Calculated properties

crystal	system	functional	remark	mean bond length of OH bound to 3 cations (at the face with the lower vacuum level) [Å]	mean Bader charge of OH bound to 3 cations (at the face with the lower vacuum level) [e]	mean bond length of H2O bound to 1 cation (at the face with the lower vacuum level) [Å]	mean Bader charge of H2O bound to 1 cation (at the face with the lower vacuum level) [e]
a free-standing (112) film of 8 cation layers cut from tetragonal (P42/nmc) HfO2	indexed on a 3.6 × 3.6 × 5.2 Å cell, with 3 HCl taken up on each face per 36 Å² cell	r2SCAN+rVV10	not checked against measurements; it may have no barrier to the lower form; sensitive to the arrangement of H; only metastable	2.25	-0.69	2.20	-0.01